Calculated properties

Task: estimate the r2SCAN result for PbGe$_{2}$Si$_{5}$ [Fmm2, #42].
Answer: strong-absorption onset (α = 10 μm⁻¹) 1.872 eV, reflectance (589 nm) 45.77 %, index of refraction at 589 nm 4.957, k at 589 nm 1.037, index of refraction at 193 nm 0.956 and k at 193 nm 2.590

Q: What does HSE06 give for a neutral Sn-on-Pd antisite ($\mathrm{Sn_{Pd}}$) (site 3 of 4) in Pd$_{9}$Sn$_{2}$Bi [P4/mmm, #123] (24 atoms/cell)?
A: The density of states within about 0.4 eV of the Fermi energy is 0.435 states/eV per atom.